According to rev-vdW-DF2, RbKC2 [Pnma] has a hole eff. mass (directional harmonic avg.) of 2.224 m_e.
At the r2SCAN level, zircon-type scandium vanadate [I41/amd] shows a hole eff. mass (directional harmonic avg.) of 3.632 m_e, a VRH shear modulus G of 51.97 GPa, a modulus of elasticity (Hill average) of 141.0 GPa, an elastic constant C11 of 279.1 GPa, an elastic constant C12 of 83.73 GPa and an elastic constant C13 of 109.7 GPa.
According to r2SCAN, Zr3Pd2Pt2As4 [Fmm2] has a hole eff. mass (directional harmonic avg.) of 0.347 m_e and a formation energy referenced to the I-42m phases of Zr3Pt4As4 and Zr3Pd4As4 of 0.340 meV/atom.
At the HLE17 level, Rb6TeSF2 [Fm-3m] shows a hole eff. mass (directional harmonic avg.) of 1.711 m_e.
At the PBEsol+D3 level, SbAsTe3 [Pnma] shows a hole eff. mass (directional harmonic avg.) of 0.230 m_e.
According to r2SCAN+D3(BJ), rock-salt BaO [Fm-3m] has a hole eff. mass (directional harmonic avg.) of 0.995 m_e.
According to r2SCAN, Na2LiLu3Rh3Sb3 [Imm2] has a hole eff. mass (directional harmonic avg.) of 0.171 m_e, a VRH shear modulus G of 49.53 GPa, a modulus of elasticity (Hill average) of 127.6 GPa, a formation energy referenced to the F-43m phases of LiLuRhSb and NaLuRhSb of 4.144 meV/atom, a Poisson's ratio (Hill) of 0.288 and a longitudinal wave speed c_L in a polycrystal of 4.208 km s⁻¹.
At the PBEsol level, Li2SrSe2 [P-3m1] shows a hole eff. mass (directional harmonic avg.) of 0.502 m_e, a VRH shear modulus G of 27.22 GPa, a modulus of elasticity (Hill average) of 66.38 GPa, an elastic constant C11 of 72.26 GPa and an elastic constant C12 of 19.04 GPa.